Computed values

Rh$_3$IrAl$_4$ [P4/mmm, #123], at 2.5 GPa by HSE06 -> density of states within about 0.2 eV of the Fermi energy 0.158 states/eV per atom
CaPb2Te3 [Immm], +0.5% uniaxial strain along [010] by BLYP -> electron band mass 0.17 m_e
MgCu$_2$SiSe$_4$ [Pmn2$_1$, #31] by BLYP -> computed smallest direct gap 0.970 eV
Ti$_7$Mo$_6$ [R$\bar{3}$m, #166], +1.5% biaxial strain in the (0001) plane by PBEsol -> density of states within about 0.4 eV of the Fermi energy 1.119 states/eV per atom, total energy per atom referenced to zero strain 6.431 meV atom⁻¹, average in-plane stress (tensile positive) 4.317 GPa